1. PbZr2SrBa2O9 (space group P-3m1): PBEsol calculated band gap 3.00 eV
2. AlYSi, film with its surfaces parallel to the (110) planes, approximately 7 Å thick, indexed in the unit cell of the ordered structure: SOGGA density of states within about 0.2 eV of the Fermi level 0.451 states/eV per atom
3. Al4CuCoRu2, film with its surfaces parallel to the (110) planes, thickness ≈ 8 Å, Ni substituted for the outermost Al: PBEsol mean distance to the nearest neighbour 2.426 Å, height between the outermost atoms 6.205 Å, distance from a replaced site to the nearest atom of the rest of the film 2.359 Å
4. MgO(11-20) (space group P6_3mc), t_film = 8.1 Å: HSE03 electron affinity 2.14 eV; vs observed: MgO (Fm-3m): electron affinity = 1 eV
5. Si4C3Sn (space group R3m): PET-OMat-S (machine-learned potential) lowest optical phonon at the zone centre (negative if imaginary) 105.3 cm⁻¹
6. PdSeS (space group P3m1), two-dimensional crystal, 2L: LDA (remark: doubtful) work function 4.79 eV
7. Cr2SrK2O8 (space group R-3m): PBEsol shear modulus (Hill average) 17.29 GPa, Young's modulus (Hill average) 45.68 GPa, elastic constant C11 59.98 GPa, elastic constant C12 34.04 GPa, elastic constant C13 27.81 GPa, elastic constant C33 86.26 GPa
8. Al2Ru (space group Fddd), substitutional Te on the Al site (Te_Al), substituted fraction x = 1/32: r2SCAN+D3(BJ) net spin moment of the cell 1.013 μB, largest spin moment on one atom 0.187 μB
9. Nb2C (space group P-3m1): r²SCAN density of states within about 0.4 eV of the Fermi level 0.398 states/eV per atom
10. SiGeBi2Te6 (space group P31m): r²SCAN (remark: doubtful: it includes the strain energy of another functional's geometry) energy of mixing from SiBiTe3 and GeBiTe3 in the P-31m structure 0.351 meV/atom
11. VSn2Se6 (space group C2/m), sheet, 2 layers: r2SCAN+D3(BJ) electron affinity 5.83 eV
12. SnPb2MgS4 (space group P-1), neutral Pb monovacancy (V_Pb), calculated in a cell of 32 atoms: DD-r2SCANH calculated widest gap near the Fermi level 0.994 eV, calculated gap between filled and empty levels 0.994 eV
13. RuSn3Pb5 (space group Amm2): r²SCAN volume 27.6 Å³/atom
14. Co8RhIrRu4 (space group Pm): SevenNet-0 (machine-learned potential) formation energy 0.11 eV/atom
15. NbWS3Se, neutral S-on-Se antisite in a sheet, 36-atom cell: HSE06 (remark: doubtful) work function 6.09 eV
16. Ba4PoI4 (space group C2/m), (001) surface, 10.4 Å film: PET-MAD-S 1.6 (machine-learned potential) surface energy 0.18 J/m2
17. SnAg2SSe2(010) (space group Cmc2_1), t_film = 3.6 Å: PET-MAD-S 1.6 (machine-learned potential) surface energy 0.26 J/m2
18. AlNaI4(100) (space group I-4), t_film = 7.1 Å: LDA (remark: doubtful: it includes the strain energy of another functional's geometry) surface energy 0.04 J/m2
19. AuBa2Sb (space group P4/mmm), substitutional Ca on the Ba site (Ca_Ba), substituted fraction x = 1/16: PBEsol density of states within about 0.4 eV of the Fermi level 0.392 states/eV per atom
20. AlCu2IrSc4 (space group R-3m), substitutional Ta on the Sc site (Ta_Sc) (next to 3 Al, 4 Cu, 1 Ir and 6 Sc), substituted fraction x = 1/16: AM05 density of states within about 0.4 eV of the Fermi level 0.630 states/eV per atom
21. Al6Rh5Ir (space group C2/m), substitutional Ga on the Al site (Ga_Al) (next to 2 Ir and 6 Rh), substituted fraction x = 1/18: r²SCAN density of states within about 0.4 eV of the Fermi level 0.318 states/eV per atom
22. AcKSeTe(11-20) (space group R3m), t_film = 4.6 Å: r²SCAN electron affinity 2.05 eV
23. Ba3SiO5 (space group P-43m), substitutional Bi on the Si site (Bi_Si), substituted fraction x = 1/4: r2SCAN+D4 substitution energy 8.22 eV
24. Ti3Nb2Ru5 (space group P4/mmm), (110) surface, 8.7 Å film: HSE06 work function 4.59 eV